| Crystal | Space group | System | Functional | Remark | Result |
|---|---|---|---|---|---|
| Ge2N2O | Cm | neutral O vacancy, 30-atom cell, from the pure elements | PW91 | doubtful: it includes the strain energy of another functional's geometry | defect formation energy 2.9 eV |
| Pt$_2$AgCu$_4$Al$_3$ | #8 | - | MACE-MPA-0 (machine-learned potential) | without LO-TO splitting | maximum zone-center phonon frequency (no LO-TO splitting) 371 cm^-1 |
| B31 NiSi(001) slab | - | 5.5 Å thick film | DFT (PBEsol) | - | ⟨d$_{NN}$⟩ 2.222 Å; separation of the film's two opposite outermost atomic planes 3.862 Å; smallest interatomic separation 2.198 Å |
| In$_3$Al$_2$P$_4$Sb(010) slab | #8 | 8.2 Å thick film | DFT (PBEsol) | - | conduction band minimum below the vacuum level 4.1 eV |
| monoclinic HfO$_2$(001) slab | - | 10.3 Å thick film | r2SCAN meta-GGA | - | ionization potential (IP) 7.4 eV |
| GeSc$_2$Te$_4$ | - | two-dimensional crystal | r2SCAN meta-GGA | - | ionization potential (IP) 5.6 eV |
| GeCrTe$_3$ | - | two-dimensional crystal | PET-OMat-S (machine-learned potential) | - | E$_{form}$ -0.2 eV atom⁻¹ |
| C14 HfAl$_2$ | - | Zr substitutional on Hf, site fraction 1/12 | DFT (PBE) | - | electronic density of states near the Fermi level (within about 0.4 eV) 0.345 states/eV per atom |
| orthorhombic WTe$_2$ | - | - | r²SCAN+rVV10 | - | electronic density of states near the Fermi level (within about 0.4 eV) 0.227 states/eV per atom |
| Ga$_2$Al$_4$PAs$_5$ | #156 | Be substitutional on Al (site 1 of 4), 25% Be doping | DFT (PBEsol) | doubtful | cell spin magnetic moment 0.092 Bohr magnetons; largest atomic spin magnetic moment 0.021 Bohr magnetons |
| 3C-SiC | - | N substitutional on C, 6.25% N doping | DFT (PBE) | - | lattice constant a 4.366 Å; avg. dopant–NN distance (4 neighbors) 1.918 Å; lattice volume change on a per-atom basis -0.824 % |
| ZrS$_2$ | - | neutral S vacancy defect in a sheet, in-plane strain ε$_{xx}$ = ε$_{yy}$ = -0.75%, 36 atoms per cell | DFT (PBEsol) | doubtful | cell spin magnetic moment 0.474 Bohr magnetons; largest atomic spin magnetic moment 0.022 Bohr magnetons |
| SnSiGe2 | P-4m2 | P substituting for Ge, 1 in 16 | DFT (PBEsol) | - | substitutional energy 0.3 eV |
| MnFePtNi(110) slab | #99 | 11.4 Å thick film | DFT (PBEsol) | - | surface energy γ 2.3 J/m² |
| Ge2BiSbTe5 | Cm | (010) surface, 6.2 Å film | DFT (PBE) | - | ⟨d$_{NN}$⟩ 2.793 Å; separation of the film's two opposite outermost atomic planes 3.620 Å; smallest interatomic separation 2.731 Å |
| zinc-blende FeN | F-43m | (110) surface, 8.9 Å film | r2SCAN meta-GGA | doubtful | vacuum work function 4.9 eV |
| RhCuAl$_4$ | #97 | Mn substitutional on Cu, site fraction 1/4 | DFT (PBE) | doubtful | cell spin magnetic moment 1.722 Bohr magnetons |
| ScZr$_2$C$_3$ | #139 | - | DFT (PBEsol) | - | calculated band gap E$_g$ 0.0 eV |
| InTe(100) slab | #12 | 11.5 Å thick film | PET-OMAD-S (machine-learned potential) | - | surface energy γ 0.4 J/m² |
| MoReS$_2$Se$_2$ | #8 | two-dimensional crystal, 2L | DFT-LDA | - | electronic density of states near the Fermi level (within about 0.2 eV) 0.445 states/eV per atom |
| TiWO$_5$(100) slab | #31 | 7.6 Å thick film | r2SCAN meta-GGA | - | conduction band minimum below the vacuum level 4.7 eV |
| Al4TeSeS2 | - | free-standing 2D crystal | r2SCAN meta-GGA | doubtful | conduction band minimum below the vacuum level 3.8 eV |
| Hf3ZrO8 | Amm2 | Sc substituting for Hf (site 1 of 2), 1 in 6 | r2SCAN meta-GGA | - | cell spin magnetic moment 0.999 Bohr magnetons; largest atomic spin magnetic moment 0.183 Bohr magnetons |
| laitakarite (Bi$_4$Se$_3$) | #166 | neutral Se vacancy defect (6-fold site), Se-rich environment, 28 atoms per supercell | PBEsol+D3 | - | defect formation energy 2.3 eV |
| ordered Ge$_{0.5}$Si$_{0.5}$O$_2$(110) slab | #20 | 10.0 Å thick film | DFT (PBEsol) | - | surface energy γ 1.1 J/m² |
| TlInV2O6 | R3 | - | PET-OMat-S (machine-learned potential) | - | shear modulus (VRH average) 4.22 GPa; Hill Young's modulus E$_H$ 10.93 GPa; highest zone-center phonon frequency of the computed cell 927.3 cm^-1; mixing energy relative to InVO$_3$ and TlVO$_3$ in the R$\bar{3}$ structure -17.08 meV/atom |
| LaScSb | #139 | - | DFT (PBE) | doubtful: it includes the strain energy of another functional's geometry | E$_{form}$ -0.9 eV atom⁻¹ |
| Hg$_2$ZnTe$_3$(010) slab | #44 | 6.9 Å thick film | DFT (PBE) | - | surface energy γ 0.1 J/m² |
| AlGa$_2$N$_3$ | #42 | two-dimensional crystal, 2L | r²SCAN+rVV10 | - | ionization potential (IP) 5.7 eV |
| ordered W$_{0.5}$Mo$_{0.5}$N | #26 | neutral N vacancy defect (next to 4 Mo and 2 W), 32-atom supercell, elemental reference states | optB88-vdW | doubtful: it includes the strain energy of another functional's geometry | defect formation energy 2.3 eV |
| NiAs-type PtSn(10$\bar{1}$0) slab | - | 3.6 Å thick film | DFT (PBEsol) | - | vacuum work function 4.5 eV |
| SnSSe | #186 | two-dimensional crystal, 1 monolayer | PBE+D3(BJ) | - | ⟨d$_{NN}$⟩ 2.641 Å; thickness t measured between outermost atomic centres 3.085 Å; lattice constant a 3.744 Å |